First-principles data

Calculations on a Hf atom (in C6H16HfN2; bonded to 2 N, and to 3 O of the surface) of the adsorbed product of the step O-H* + O-Hf(NEtMe)3* → (O)2Hf(NEtMe)2* + HNEtMe (earlier: Hf(NEtMe)4 binds at O-H and loses NEtMe as HNEtMe) on OH-terminated m-HfO2(001) (7.6 bridging OH nm⁻²) (surface coverage 0.95 nm⁻²) with PBEsol ΔSCF on r2SCAN+rVV10 geometries (remark: not checked against measurements; the product may have lower forms; less sure for a transition metal in a compound) yield a core-level Hf 4f7/2 binding-energy shift (relative to Hf bonded to 4 N in gaseous Hf(NEtMe)4) of 0.66 eV.